Computed values

We ran PBEsol on RuCu4Ni4 (space group #139) and found that its Poisson's ratio (Hill) is 0.333, its polycrystalline longitudinal sound velocity is 5.655 km/s, its aggregate shear-wave velocity VS is 2.829 km/s and its θD from the mean sound velocity is 422.2 K.